a free-standing (001) film of 3 cation layers cut from rutile (P42/mnm) TiO2 (bare, held to its symmetry) was studied in r2SCAN+rVV10 (remark: not checked against measurements; these methods wrongly put other TiO2 phases below rutile; keeps its phase only while its symmetry is held), where its ΔE vs. bulk rutile (P42/mnm) equals 2112.0 meV per cation.